- ordered Ga0.5Al0.5Te0.25Se0.25S0.5 [Pm]: LDA (remark: doubtful: it includes the strain energy of another functional's geometry) mixing enthalpy with respect to P3m1 GaAlTeS and P3m1 GaAlSeS 1.707 meV per atom